Calculations on an O-vacancy defect with NH added, near the a-HfO<sub>2</sub>/a-In<sub>2</sub>O<sub>3</sub> heterointerface (0.6 Å into the amorphous In2O3 from interface 1) with r2SCAN (remark: one site in one model; a metastable level in HSE06; the glass itself may hold the carrier; the same calculation in HSE06 missed its lab check) yield a (+1/0) charge transition level above the VBM of amorphous In<sub>2</sub>O<sub>3</sub> of 0.26 eV.